Q: What does r2SCAN meta-GGA give for intermetallic ScFeOs [No. 74]?
A: The absorption cross section per particle volume (C_abs/V) for a small sphere immersed in water, 400 to 700 nm is 13 μm²/μm³ and the absorption cross section per particle volume (C_abs/V) for a small sphere immersed in water, 700 to 1350 nm is 3.6 μm²/μm³.

Q: What does r2SCAN meta-GGA give for MnCoGe [Pnma]?
A: The plasma frequency is 2.83 eV, the Fermi velocity vF (rms) is 5.04 ×10⁵ m/s, the bulk resistivity × electron mean free path is 34.7 ×10⁻¹⁶ Ω m², the lowest plasma frequency ωp is 2.63 eV, the largest intraband plasma frequency is 2.93 eV and the figure of merit ρλ along the optimal transport axis is 31.4 ×10⁻¹⁶ Ω m².

Task: estimate the r2SCAN+rVV10 result for C24H46Cl2P2Pd [No. 2].
Answer: density of states effective mass for electrons 15 m_e, CB effective density of states at 300 K 1.5e+21 per cm³, CB1–CB2 separation 1.70 eV, density of states effective mass of holes 21 m_e, effective valence band density of states (300 K) 2.5e+21 per cm³ and energy spacing of the two uppermost valence bands 0.25 eV

Task: estimate the r2SCAN meta-GGA result for anhydrous sodium thiosulfate [No. 14].
Answer: average Bader charge of Na 0.89 e, average Bader charge of S 1.27 e and average Bader charge of O -1.44 e

Q: What does r2SCAN meta-GGA give for intermetallic Yb3Ag2 [No. 127]?
A: The CIELAB lightness L* is 86, the a* value is -1, the CIELAB b* is 2 and the CIELAB chroma C* is 2.

Q: What does r2SCAN meta-GGA give for intermetallic Rh4AuAl5 [No. 123]?
A: The reflectivity at 450 nm is 43 %, the reflectivity at 550 nm is 50 %, the reflectivity at 633 nm is 59 % and the reflectivity at 650 nm is 59 %.

Q: What does r2SCAN meta-GGA give for Cu2Te2O5Br2 [No. 81]?
A: The separation of the two highest valence bands in the VBM spin channel is 0.02 eV.

Task: estimate the r2SCAN meta-GGA result for intermetallic CaPtSn [No. 62].
Answer: elastic stiffness constant C44 43.2 GPa, elastic stiffness constant C55 21.7 GPa and elastic stiffness constant C66 26.3 GPa

Task: estimate the r2SCAN meta-GGA result for Sr3CaRh [C2/m].
Answer: elastic stiffness constant C44 11.1 GPa, elastic stiffness constant C55 11.6 GPa, elastic stiffness constant C66 12.8 GPa, elastic stiffness constant C15 3.4 GPa, elastic stiffness constant C25 0.6 GPa and elastic stiffness constant C35 5.1 GPa

Q: What does r2SCAN meta-GGA give for intermetallic HfZrCo [No. 69]?
A: The hafnium 5d density of states at the Fermi energy per eV per hafnium atom is 0.70, the zirconium 4d density of states at the Fermi energy per eV per zirconium atom is 0.70 and the cobalt 3d density of states at the Fermi energy per eV per cobalt atom is 0.49.

Q: What does r2SCAN+U give for Sr2CoTeO6 [No. 14]?
A: The elastic stiffness constant C44 is 70.0 GPa, the elastic stiffness constant C55 is 76.6 GPa, the elastic stiffness constant C66 is 37.4 GPa, the elastic stiffness constant C15 is -5.3 GPa, the elastic stiffness constant C25 is 0.9 GPa and the elastic stiffness constant C35 is 3.2 GPa.

Q: What does r2SCAN meta-GGA give for intermetallic V2W5 [No. 12]?
A: The elastic stiffness constant C46 is -0.8 GPa.

Q: What does r2SCAN meta-GGA give for intermetallic PaCoAl [No. 189]?
A: The ρλ product along the least favorable axis is 39.3 ×10⁻¹⁶ Ω m².

Task: estimate the r2SCAN+rVV10 shifted to the HSE06 gap result for Zn(HSeO3)2·2H2O [No. 14].
Answer: n (λ = 589 nm, E at 45° to c) 1.69, real part of the refractive index for E ∥ b at 589 nm 1.79 and index of refraction at 14° to the a-axis for a wavelength of 589 nm 1.80

Task: estimate the r2SCAN meta-GGA result for LaPtZn2Ga [Imm2].
Answer: ⟨V_Bader⟩(La) 22.0 Å^3, ⟨V_Bader⟩(Pt) 25.6 Å^3, ⟨V_Bader⟩(Zn) 16.5 Å^3 and ⟨V_Bader⟩(Ga) 17.3 Å^3

Task: estimate the r2SCAN meta-GGA result for intermetallic La2CoGa [No. 63].
Answer: CIELAB lightness L* 79, a* value 1, CIELAB b* 1 and CIELAB chroma C* 1